Simulation summary

hexagonal boron nitride, nitrogen–vacancy complex (NB–VB), at the measured lattice, charge 0, spin 1/2, about Cs symmetry, nucleus: B with 3 N at 1.40 to 1.46 Å, 2.84 Å from the atom with the most spin; r2SCAN on HSE06 geometries; ¹¹B quadrupolar coupling constant C_Q 3.75 MHz; atomic spin population (Voronoi partitioning) -0.005 electrons